tetragonal Ta2Co5Ir [P4/mmm, tetragonal] | DFT (r2SCAN) | density 14.12 g/cm³ | cohesive energy 6.02 eV/atom | states at Fermi level 0.482 per eV per atom
orthorhombic TlBa2AlS4 [Pnma, orthorhombic] | r2SCAN+rVV10 | density 4.81 g/cm³ | energy above competing phases 13 meV/atom | cohesive energy 4.63 eV/atom
LiWSbO6 [P-421m] | DFT (r2SCAN) | density 6.78 g/cm³ | energy above competing phases 11 meV/atom | cohesive energy 5.29 eV/atom
GeAs2Te5 [Pnma] | r2SCAN+rVV10 | density 4.80 g/cm³ | energy above competing phases 81 meV/atom | cohesive energy 2.78 eV/atom | states at Fermi level 0.03 per eV per atom
Sr4Bi2O [P21/c] | DFT (r2SCAN) | density 5.51 g/cm³ | energy above competing phases 47 meV/atom | cohesive energy 3.75 eV/atom
cubic MoTc2Si [Fm-3m, cubic] | DFT (r2SCAN) | density 9.55 g/cm³ | energy above competing phases 15 meV/atom | cohesive energy 6.01 eV/atom | states at Fermi level 0.45 per eV per atom
AcSi [Cmcm] | r2SCAN+rVV10 | density 7.44 g/cm³ | energy above competing phases -20 meV/atom | cohesive energy 5.00 eV/atom | states at Fermi level 0.71 per eV per atom
monoclinic Lu2Te3 [C2/m, monoclinic] | r2SCAN+D4 | density 7.35 g/cm³ | energy above competing phases 51 meV/atom; vs experiment: Lu2Te3 (Fddd): density 7.8 g/cm³
Ba3Ti2O6Br [P4/nmm] | r2SCAN+rVV10 | density 5.83 g/cm³ | energy above competing phases 28 meV/atom | cohesive energy 6.15 eV/atom | states at Fermi level 0.19 per eV per atom
stillwellite-type BaBPO5 | r2SCAN+rVV10 | density 4.24 g/cm³ | energy above competing phases -26 meV/atom | cohesive energy 6.22 eV/atom
monoclinic Li25Zr12CN23 [Cm, monoclinic] | DFT (r2SCAN) | density 4.35 g/cm³ | energy above competing phases 27 meV/atom | cohesive energy 4.93 eV/atom
tetragonal SrCu2SiS4 [I-42m, tetragonal] | DFT (r2SCAN) | density 3.90 g/cm³ | energy above competing phases 31 meV/atom | cohesive energy 4.29 eV/atom; vs experiment: SrCu2SiS4 (trigonal): density 3.825 g/cm³ (from X-ray cell)
Li2U3V2O15 [I41/amd] | DFT (r2SCAN) | density 5.32 g/cm³ | energy above competing phases -7 meV/atom | cohesive energy 6.19 eV/atom
hexagonal ScNbNi6 [P-6m2, hexagonal] | DFT (r2SCAN) | density 8.38 g/cm³ | cohesive energy 5.13 eV/atom | states at Fermi level 0.304 per eV per atom
monoclinic Ta2PtS6 [Cc, monoclinic] | r2SCAN+rVV10 | density 6.79 g/cm³ | energy above competing phases 21 meV/atom | cohesive energy 5.56 eV/atom | states at Fermi level 0.09 per eV per atom
tetragonal Cd2NF [I4_1/amd, tetragonal] | HSE06+D3 | density 7.57 g/cm³ | energy above competing phases 355 meV/atom
C15 HfZn2 [Fd-3m, cubic] | DFT (r2SCAN) | density 10.64 g/cm³ | energy above competing phases -43 meV/atom | cohesive energy 3.41 eV/atom | states at Fermi level 0.45 per eV per atom
monoclinic KTi4O6 [P2_1/m, monoclinic] | DFT (r2SCAN) | density 3.93 g/cm³ | energy above competing phases 91 meV/atom | cohesive energy 6.18 eV/atom | states at Fermi level 0.21 per eV per atom
monoclinic AgAu2In3O6 [C2/m, monoclinic] | r2SCAN+rVV10 | density 8.95 g/cm³ | energy above competing phases 24 meV/atom | cohesive energy 4.22 eV/atom
monoclinic Rh7In3 [C2/m, monoclinic] | DFT (r2SCAN) | density 11.46 g/cm³ | energy above competing phases 92 meV/atom | cohesive energy 4.75 eV/atom | states at Fermi level 0.98 per eV per atom
orthorhombic RbNa2As [Pmmn, orthorhombic] | r2SCAN+rVV10 | density 2.76 g/cm³ | energy above competing phases 13 meV/atom | cohesive energy 2.04 eV/atom
trigonal InSb2Se3S3 [P-31m, trigonal] | r2SCAN+rVV10 | density 5.17 g/cm³ | energy above competing phases 95 meV/atom | cohesive energy 3.14 eV/atom | states at Fermi level 0.45 per eV per atom
rhombohedral Pd3B2 [R-3c, rhombohedral] | DFT (r2SCAN) | density 9.48 g/cm³ | energy above competing phases 102 meV/atom | cohesive energy 5.07 eV/atom | states at Fermi level 0.16 per eV per atom
Cu11Au7Si2 [Cm] | DFT (r2SCAN) | density 12.90 g/cm³ | energy above competing phases 34 meV/atom | cohesive energy 3.83 eV/atom | states at Fermi level 0.29 per eV per atom